With r2SCAN+U, we obtain for Mg2FeSbO6 in #146 a spontaneous polarization P_s of 76.4 μC cm⁻², an upper-bound estimate of the polarization reversal barrier E_b of 93.2 meV/atom, an upper bound on the polar well depth of 47.4 meV/atom, an upper bound on the ideal switching field of 60.1 MV/cm and a nonpolar reference energy per atom above the polar state of 47.4 meV/atom.

Calculations on YBiMg2O6 in #146 with r2SCAN yield a spontaneous polarization P_s of 78.5 μC cm⁻², an upper-bound estimate of the polarization reversal barrier E_b of 122 meV/atom, an upper bound on the polar well depth of 24.3 meV/atom, an upper bound on the ideal switching field of 70.6 MV/cm and a nonpolar reference energy per atom above the polar state of 24.3 meV/atom.

Calculations on Zn2In2O5 in #194 with r2SCAN yield a spontaneous polarization P_s of 0.0 μC cm⁻².

Calculations on SrMn3O6 in Cc with r2SCAN+U yield a spontaneous polarization P_s of 50.6 μC cm⁻² and an upper-bound estimate of the polarization reversal barrier E_b of 49.2 meV/atom.

With r2SCAN, we obtain for VO2F in #9 a spontaneous polarization P_s of 97.0 μC cm⁻², an upper-bound estimate of the polarization reversal barrier E_b of 86.4 meV/atom, an upper bound on the polar well depth of 86.4 meV/atom, an upper bound on the ideal switching field of 20.5 MV/cm and a nonpolar reference energy per atom above the polar state of 86.4 meV/atom.

Calculations on Cs2PbO3 in #63 with r2SCAN yield a spontaneous polarization P_s of 0.0 μC cm⁻².

With r2SCAN+U, we obtain for Mg2FeAsO6 in R3 a spontaneous polarization P_s of 80.7 μC cm⁻², an upper-bound estimate of the polarization reversal barrier E_b of 84.6 meV/atom, an upper bound on the polar well depth of 57.3 meV/atom, an upper bound on the ideal switching field of 54.2 MV/cm and a nonpolar reference energy per atom above the polar state of 57.3 meV/atom.

Calculations on Ba2BiAlSe5 in #36 with r2SCAN+rVV10 yield a spontaneous polarization P_s of 24.1 μC cm⁻², an upper-bound estimate of the polarization reversal barrier E_b of 177 meV/atom, an upper bound on the polar well depth of 148 meV/atom, an upper bound on the ideal switching field of 105 MV/cm and a nonpolar reference energy per atom above the polar state of 148 meV/atom.

Calculations on Ca2Ga2O5 in #46 with r2SCAN yield a spontaneous polarization P_s of 40.0 μC cm⁻², an upper-bound estimate of the polarization reversal barrier E_b of 62.9 meV/atom, an upper bound on the polar well depth of 62.9 meV/atom, an upper bound on the ideal switching field of 32.5 MV/cm and a nonpolar reference energy per atom above the polar state of 62.9 meV/atom.

With r2SCAN, we obtain for Sr3Lu4O9 in R3 a spontaneous polarization P_s of 13.5 μC cm⁻², an upper-bound estimate of the polarization reversal barrier E_b of 24.2 meV/atom, an upper bound on the polar well depth of 15.2 meV/atom, an upper bound on the ideal switching field of 29.0 MV/cm and a nonpolar reference energy per atom above the polar state of 24.2 meV/atom.

Calculations on Zn3Ti2O7 in Cmc21 with r2SCAN yield a spontaneous polarization P_s of 38.9 μC cm⁻², an upper-bound estimate of the polarization reversal barrier E_b of 33.6 meV/atom, an upper bound on the polar well depth of 24.8 meV/atom, an upper bound on the ideal switching field of 41.0 MV/cm and a nonpolar reference energy per atom above the polar state of 24.8 meV/atom.

Calculations on LaBiO3 in #15 with r2SCAN yield a spontaneous polarization P_s of 0.0 μC cm⁻².

With r2SCAN, we obtain for PbTa4O11 in #155 a spontaneous polarization P_s of 0.0 μC cm⁻².

Calculations on ordered Mg0.5Cd0.5Te in #31 with r2SCAN+rVV10 yield a spontaneous polarization P_s of 44.0 μC cm⁻², an upper-bound estimate of the polarization reversal barrier E_b of 118 meV/atom, an upper bound on the polar well depth of 118 meV/atom, an upper bound on the ideal switching field of 29.4 MV/cm and a nonpolar reference energy per atom above the polar state of 118 meV/atom.

Calculations on Mg2CrV3S8 in #166 with r2SCAN yield a spontaneous polarization P_s of 0.0 μC cm⁻².

Calculations on AgCoS2 in #160 with r2SCAN yield a spontaneous polarization P_s of 12.3 μC cm⁻², an upper-bound estimate of the polarization reversal barrier E_b of 54.7 meV/atom, an upper bound on the polar well depth of -44.8 meV/atom, an upper bound on the ideal switching field of 128 MV/cm and a nonpolar reference energy per atom above the polar state of -44.8 meV/atom.